DFT results

amorphous mixed oxide of indium, gallium and zinc in the atomic proportions 10:1:1, In atom (bonded to 4 O; 3.43 Å from the defect) at an O vacancy (charge +2; the missing O was bonded to 2 In and 2 Zn; nearest metals Zn at 2.2 Å, In at 2.3 Å, In at 2.5 Å, Zn at 2.5 Å and In at 3.4 Å) by r2SCAN (remark: not checked against measurements; a learned potential made the glass; without the cell's charged background, about 0.2 eV higher per unit of positive charge; with the core hole its sign may differ) → initial-state In 1s core-level binding energy shift relative to the In average in the defect-free film 0.47 eV, initial-state In 1s core-level binding energy shift relative to the same atom in the defect-free structure 0.05 eV